First-principles data

Crystal; Symmetry; Functional; net magnetic moment μ [μB per atom]
tetragonal CeTiGe; No. 129; r2SCAN meta-GGA; 0.85
Zr2PbC; P63/mmc; r2SCAN meta-GGA; 0.00